NaNi2BiF8 in I422 / PBE+U / volume 13.2 Å^3/atom
monoclinic ordered Ga<sub>0.75</sub>Al<sub>0.25</sub>N in Cm / LDA / volume 11.0 Å^3/atom
tetragonal Pd<sub>5</sub>CrTe in P4/mmm, at 4 GPa / r²SCAN / volume 16.5 Å^3/atom
tetragonal Ag<sub>2</sub>MgGeTe<sub>4</sub> in I-42m / GGA-PBEsol / volume 31.0 Å^3/atom